According to HISS, a Mg atom occupying a Si lattice site complexed with a Si-on-C antisite in 4H-SiC (P6₃mc, hexagonal) (on the quasi-cubic site of C and the quasi-cubic site of Si, net spin 1 μB at charge -1 and 0 μB at charge -2) (remark: the pair isn't bound at some charges; such values missed their lab check) has an emission width at 0 K (electron capture at charge -1) of 0.39 eV and an emission width at 0 K (hole capture at charge -2) of 0.39 eV.
At the HSE06 hybrid DFT level, a C atom occupying an O lattice site complexed with a La atom occupying a Hf lattice site in monoclinic HfO₂ (P2₁/c, monoclinic) (on the O site with 3 Hf neighbours at a mean 2.08 Å, net spin 1 μB at charge +2 and 2 μB at charge +1, in a metastable form at charge +1) (remark: it has rearranged away from the named sites; one charge is never the lowest (negative U); the host also self-traps holes; such values missed their lab check) shows an emission width at 0 K (hole capture at charge +1) of 0.50 eV.